compound  symmetry  theory  average volume per atom [Å³ per atom]
Ge3C  P-4m2  GGA-PBE  17.5